Task: estimate the HSE06-D3(BJ)//r2SCAN+rVV10 result for the etch step (*N)2(*NH)Si(NH2) + H2O(g) → (*N)(*NH)Si(NH2)(OH) + *NH (H2O breaking the Si-N back bond (to *N)) on a-Si3N4 surface at coverages of 4.3 nm⁻² for NH2 and 4.3 nm⁻² for NH (at the Si that starts bonded to N at 1.71, N at 1.71, N at 1.81 and N at 1.85 Å, whose 1.85 Å bond breaks, 1.16 nm² cell) (remark: not checked against measurements; its edge-sharing tetrahedra may be unusually reactive; one patch of a glass that a learned potential made; one site of one small amorphous model; the surface is metastable, as it has a lower form).
Answer: reaction energy (from the separated reactants to the product) -1.90 eV

Task: estimate the r2SCAN+rVV10 on r2SCAN geometries result for copper interstitial in amorphous SrTiO3 (charge +1, Fermi level at mid-gap, mean over cells' lowest sites) (remark: not checked against measurements; a learned potential made the glass).
Answer: solution energy (against bulk Cu) 0.31 eV and solution energy (against a free Cu atom) -3.82 eV

Task: estimate the r2SCAN+rVV10 result for a free-standing (110) film of 6 cation layers cut from tetragonal (P42/nmc) HfO2 (indexed on a 3.6 × 3.6 × 5.2 Å cell, with 2 H2O taken up on each face per 26 Å² cell) (remark: this method missed its lab check; it may have no barrier to the lower form; only metastable).
Answer: surface energy (mean of both faces, relative to the crystal and free H2O at 0 K) -0.2 J/m²

Task: estimate the r2SCAN+rVV10 result for wurtzite Ga0.75Sc0.25N with 8.33% In on the cation sublattice (stress-free, one quasi-random Ga32Sc12In4N48 cell) (remark: not checked against measurements).
Answer: longitudinal sound speed along c at open circuit 7.14 km/s

Q: What does r2SCAN+rVV10 give for one Re atom adsorbed on free-standing monolayer h-BN with a six-atom (one-ring) hole whose 6 rim atoms are each capped by one H (remark: this method missed its lab check; a lower state that displaces an atom of the sheet isn't counted)?
A: The energy relative to bulk Re (at its deepest site) is 7.51 eV and the energy relative to an adatom on the pristine sheet (at its deepest site) is -0.23 eV.

Task: estimate the r2SCAN+rVV10 result for Ta4 cluster adsorbed on monolayer WSe2 (lowest form found, unreacted with the surface) (remark: this method missed its lab check).
Answer: energy per atom relative to the bulk metal 3.56 eV and binding energy per atom against free atoms (positive if bound) 4.74 eV

Q: What does ωB97M-V//ωB97X-D3(BJ) give for cleavage of the Co(CO)(NO)(NH3)–CO bond in gas-phase Co(CO)2(NO)(NH3) (remark: not checked against measurements; spin-contaminated)?
A: The bond dissociation energy at 0 K is 1.01 eV.

Q: What does harmonic transition-state theory on optB88-vdW//rev-vdW-DF2 give for the surface reaction CH2C(O)O_ads → CHC(O)O_ads + H_ads on single-crystal Ru(10-11) (remark: the same calculation in rev-vdW-DF2 missed its lab check on barriers)?
A: The log10 of the forward rate constant in s⁻¹ (200 °C) is 6.8, the log10 of the forward rate constant in s⁻¹ (300 °C) is 8.0, the log10 of the forward rate constant in s⁻¹ (400 °C) is 8.9 and the log10 of the backward rate constant in s⁻¹ (300 °C, per site at unit coverages) is 7.5.